- TiAl [P3m1], neutral Al interstitial, 40-atom cell, Al-rich: DFT-HSE06 (remark: doubtful: it includes the strain energy of another functional's geometry) defect formation energy 2.74 eV
- AlAuS2 [P2/c, #13]: r2SCAN+rVV10 E_form -0.86 eV/atom
- Ga2Hf5O2Zr [Amm2, #38]: DFT-r2SCAN Hf–neighbour distance averaged over the 2 closest atoms 2.292 angstrom
- Bi2MnNiO6 [P2_1/c, #14], neutral antisite Mn on the Ni sublattice, 40-atom supercell, elemental reference states: DFT-HSE06 (remark: doubtful: it includes the strain energy of another functional's geometry) defect formation energy -0.82 eV